According to r2SCAN+rVV10, Mn3Cr3Te8 (#166) has a (ρλ)_max (worst transport axis) of 138 ×10⁻¹⁶ Ω m² and a charge-current spin polarization Pj of 100 %. At the r2SCAN level, BaCa2F7 (#12) shows a Curie point Tc of 5.2 K, a TMF of 7.3 K, a Curie–Weiss θ of 7.3 K, a width of the magnon spectrum of 7.6 meV, a spin-wave stiffness of 17 meV Å² and an Aex of 0.05 pJ/m. At the r2SCAN level, IrSi64 (#215) shows a N_5d(EF) of Ir in states/(eV·Ir atom) of 2.03 and a N_3p(EF) of Si in states/(eV·Si atom) of 0.077. According to r2SCAN+rVV10, C10H12N2O4Zn (#13) has a Vzz(N) of -6.09 ×10²¹ V/m², an EFG asymmetry parameter η at the N site of 0.41, an absolute value of eQV_zz/h at the nitrogen nucleus of 3.01 MHz, a N NQR frequency ν_NQR (highest line) of 2.57 MHz, a Vzz(Zn) of -4.22 ×10²¹ V/m² and an EFG asymmetry parameter η at the Zn site of 0.62. According to r2SCAN, Sr4PdTi3O12 (#2) has a conduction-band effective mass of 0.39 m_e. According to r2SCAN+SOC, BaAg2SiSe3S (#1) has a valence-band spin-splitting energy of 0.00 meV, a magnitude of the conduction-band spin splitting of 0.00 meV and a k-linear conduction-band spin-splitting coefficient of 0.07 eV Å. According to r2SCAN, FeCo3 (I4/mmm) has a L* value of 83, an a* coordinate in CIELAB color space of -1, a colour coordinate b* of 6 and a C*ab of 6. According to r2SCAN, Ca2LaBiO6 (#14) has a convex hull distance ΔE_hull of 53 meV/atom, an E_coh of 5.34 eV atom⁻¹, a crystallographic density Dx of 5.89 g/cm3 and a formation energy with SOC of -2.548 eV atom⁻¹. According to r2SCAN shifted to the HSE06 gap+SOC, Sn2TeAt2 (#166) has a n∞ of 4.21, a high-frequency dielectric constant of 17.7, a 589 nm refractive index of 5.30, a double refraction at long wavelengths of 0.477, a double refraction for 589 nm light of 0.362 and a direct absorption onset at α = 1 μm⁻¹ of 0.85 eV. At the r2SCAN level, SrPt2Zn5 (#71) shows a nearest-neighbour Pt–Zn distance of 2.46 Å and a nearest-neighbour Sr–Pt distance of 3.24 Å. At the HSE06 level, AgInMoO5 (C2/c) shows a calculated bandgap energy of 3.04 eV. At the r2SCAN level, BaVF7 (#11) shows a second-order elastic constant C44 of 18.9 GPa, a second-order elastic constant C55 of 30.5 GPa, a second-order elastic constant C66 of 19.9 GPa, a second-order elastic constant C15 of 1.0 GPa, a second-order elastic constant C25 of -5.8 GPa and a second-order elastic constant C35 of 10.3 GPa.